PBEsol run on CaZn [Cmcm] finished: volume per atom = 25.3 Å³ per atom
HSE06 run on SrAgTeCl [P4/nmm] finished: volume per atom = 27.1 Å³ per atom
PBEsol run on FeSi-type chromium monogermanide, -1.5% uniaxial strain parallel to [111] finished: volume per atom = 12.9 Å³ per atom
r²SCAN+D3(BJ) run on Sb₂InSn [P4/mmm], (001) biaxial strain, ε = -2% finished: volume per atom = 27.0 Å³ per atom